r2SCAN+rVV10 gives InMe3 adsorbed on bare rutile SnO2(110) (coverage 0.78 per nm², reacted: split into InC2H6 (on O) and CH3 (on O), 1 In-C bond opened) (remark: electrons probably enter the slab's conduction band, so it's sensitive to the cell and method) an E_c^nl contribution to E_ads of -0.46 eV.
r2SCAN+rVV10 predicts that atomic Cl adsorbed on β-Si3N4(0001) with 6.0 F and 6.0 NH per nm² (coverage 0.67 per nm²) (remark: the gap nearly closes, so it's sensitive to the cell and method) has an E_c^nl contribution to E_ads of -0.15 eV, a ΔE_ZPE on adsorption of 0.02 eV and a largest harmonic wavenumber of the adsorbed species of 117 cm-1.
r2SCAN+rVV10 predicts that Cl2 adsorbed on bare cubic TaN(100), distorted (coverage 0.65 per nm², reacted: split into 2 × Cl (on Ta), 1 Cl-Cl bond opened) (remark: the thin slab distorts; the surface is metastable, as it has a lower form) has an E_c^nl contribution to E_ads of -0.17 eV.
r2SCAN+rVV10 predicts that SbI3 adsorbed on bare Cu(111) (coverage 1.14 per nm², reacted: split into Sb (on Cu) and 3 × I (on Cu), 3 I-Sb bonds opened) has an E_c^nl contribution to E_ads of -0.97 eV.
r2SCAN+rVV10 predicts that F2 adsorbed on H-terminated Ge(100)-(2×1) with one H per dimer atom (coverage 0.78 per nm², reacted: split into HF (with H from the surface, unbound) and F (on Ge), 1 F-F bond opened) has an E_c^nl contribution to E_ads of -0.10 eV.
r2SCAN+rVV10 gives adsorption structure of HF on bare, non-hydroxylated m-HfO2(-111) (coverage 0.76 per nm², reacted: split into F (on Hf) and H (on O), 1 F-H bond opened) an E_c^nl contribution to E_ads of -0.13 eV.
r2SCAN+rVV10 predicts that HCl on hydroxylated wurtzite-phase ZnO(0001) carrying 5.6 μ-OH groups per nm² (coverage 0.92 per nm², reacted: split into Cl (on Zn) and H (on O), 1 Cl-H bond opened) (remark: the slab has an unscreened polarization field) has an E_c^nl contribution to E_ads of -0.15 eV.
r2SCAN+rVV10 gives Br2 adsorbed on bare Co(0001) (coverage 1.19 per nm², reacted: split into 2 × Br (on Co), 1 Br-Br bond opened) an E_c^nl contribution to E_ads of -0.41 eV.
r2SCAN+rVV10 gives SiMe3(NEt2) adsorbed on bare α-MoO3(010) (coverage 0.77 per nm², intact) (remark: the gap nearly closes, so it's sensitive to the cell and method; at best metastable, as a reacted form is lower in r2SCAN+rVV10) an E_c^nl contribution to E_ads of -0.47 eV.
r2SCAN+rVV10 predicts that an otherwise bare (001) surface of tetragonal β-Mo2N-type W2N with adsorbed SiH4 (coverage 0.68 per nm², reacted: split into SiH (on W) and 3 × H (on W), 3 Si-H bonds opened) (remark: the surface is metastable, as it has a lower form) has an E_c^nl contribution to E_ads of -0.30 eV.
r2SCAN+rVV10 predicts that the XeF2 adsorption complex on clean Mo(110) (coverage 0.89 per nm², reacted: split into Xe (on Mo) and 2 × F (on Mo), 2 Xe-F bonds opened) has an E_c^nl contribution to E_ads of -0.33 eV.
r2SCAN+rVV10 gives ClF3 on NH-terminated TiN(111), with 1 ML NH in the next-layer N sites (coverage 1.08 per nm², reacted: split into F2Cl (on Ti) and F (on Ti), 1 Cl-F bond opened) (remark: an idealized termination) an E_c^nl contribution to E_ads of -0.11 eV.
r2SCAN+rVV10 predicts that SiH3(NMe2) adsorbed on bare Ru(0001) (coverage 0.99 per nm², reacted: split into SiC2H6N (on Ru) and 3 × H (on Ru), 3 Si-H bonds opened) has an E_c^nl contribution to E_ads of -0.49 eV.
r2SCAN+rVV10 gives diethylzinc on clean Pt(111) (coverage 0.94 per nm², reacted: split into ZnC2H5 (on Pt) and C2H5 (on Pt), 1 Zn-C bond opened) an E_c^nl contribution to E_ads of -0.60 eV.
r2SCAN+rVV10 gives SF4 adsorbate on a clean TiO2(101) substrate (anatase phase) (coverage 0.86 per nm², reacted: split into SF3 (on O) and F (on Ti), 1 S-F bond opened) an E_c^nl contribution to E_ads of -0.29 eV.
r2SCAN+rVV10 predicts that the SnCl4 adsorption complex on clean W(110) (coverage 0.88 per nm², reacted: split into Sn (on W) and 4 × Cl (on W), 4 Sn-Cl bonds opened) has an E_c^nl contribution to E_ads of -0.95 eV.
r2SCAN+rVV10 gives ClF3 adsorbed on a bare NiAl(110) slab (coverage 1.08 per nm², reacted: split into Cl (on Al and Ni) and 3 × F (on Al), 3 Cl-F bonds opened) an E_c^nl contribution to E_ads of -0.21 eV.
r2SCAN+rVV10 predicts that H adatom on clean GaSb(110) (coverage 0.63 per nm²) (remark: a self-trapped state could be lower; the gap nearly closes, so it's sensitive to the cell and method) has an E_c^nl contribution to E_ads of -0.02 eV, a ΔE_ZPE on adsorption of 0.18 eV and a largest harmonic wavenumber of the adsorbed species of 1888 cm-1.
r2SCAN+rVV10 gives the RuO4 adsorption complex on clean Ta(110) (coverage 0.81 per nm², reacted: split into RuO (on Ta) and 3 × O (on Ta), 3 Ru-O bonds opened) an E_c^nl contribution to E_ads of -0.54 eV.
r2SCAN+rVV10 predicts that HCl adsorbed on bare MgO(100) (coverage 0.71 per nm², reacted: split into Cl (on Mg) and H (on O), 1 Cl-H bond opened) has an E_c^nl contribution to E_ads of -0.11 eV.
r2SCAN+rVV10 predicts that XeF2 adsorbed on bare Ti(0001) (coverage 0.84 per nm², reacted: split into Xe (unbound) and 2 × F (on Ti), 2 Xe-F bonds opened) (remark: the slab's magnetism is unchecked; the slab's magnetism is probably much exaggerated) has an E_c^nl contribution to E_ads of -0.24 eV.
r2SCAN+rVV10 predicts that XeF2 on unpassivated CoSi2(111), Si-Co-Si trilayer-terminated (coverage 0.91 per nm², reacted: split into Xe (unbound) and 2 × F (on Si), 2 Xe-F bonds opened) has an E_c^nl contribution to E_ads of -0.20 eV.
r2SCAN+rVV10 predicts that Br2 adsorbed on the clean, buckled-dimer Si(100)-p(2×2) surface (coverage 0.85 per nm², reacted: split into 2 × Br (on Si), 1 Br-Br bond opened) has an E_c^nl contribution to E_ads of -0.20 eV.
r2SCAN+rVV10 predicts that F adatom on clean NiO(100) (coverage 0.73 per nm²) (remark: the gap nearly closes, so it's sensitive to the cell and method; no Hubbard U) has an E_c^nl contribution to E_ads of -0.06 eV, a ΔE_ZPE on adsorption of 0.04 eV and a largest harmonic wavenumber of the adsorbed species of 560 cm-1.
r2SCAN+rVV10 gives the SiH4 adsorption complex on clean Pd(111) (coverage 0.95 per nm², reacted: split into SiH (on Pd) and 3 × H (on Pd), 3 Si-H bonds opened) an E_c^nl contribution to E_ads of -0.32 eV.
r2SCAN+rVV10 gives InMe3 adsorbed on bare Si0.5Ge0.5(100), with buckled dimers (p(2×2)) (coverage 0.82 per nm², reacted: split into InCH3 (on Ge and Si), CH3 (on Ge) and CH3 (on Si), 2 In-C bonds opened) (remark: one random arrangement of the alloy) an E_c^nl contribution to E_ads of -0.39 eV.
r2SCAN+rVV10 predicts that trisilylamine adsorbed on bare Ir(111) (coverage 0.98 per nm², reacted: split into Si3NH3 (on Ir) and 6 × H (on Ir), 6 Si-H bonds opened) has an E_c^nl contribution to E_ads of -0.91 eV.
r2SCAN+rVV10 gives MoOCl4 adsorbate on (2×1)-reconstructed diamond(100) terminated by one H per surface dimer atom (coverage 0.99 per nm², intact) (remark: the gap nearly closes, so it's sensitive to the cell and method) an E_c^nl contribution to E_ads of -0.42 eV, a ΔE_ZPE on adsorption of 0.00 eV and a largest harmonic wavenumber of the adsorbed species of 1061 cm-1.